- near-interface In vacancy with H incorporated in an amorphous Al2O3/bixbyite In2O3(001) stack, 3.7 Å away from interface 1, within the bixbyite In2O3: HSE06 hybrid DFT (remark: one site in one model; shallow levels aren't counted) stable charge with the Fermi level at the VBM of bixbyite In2O3 2 e, stable charge with the Fermi level at the CBM of bixbyite In2O3 -2 e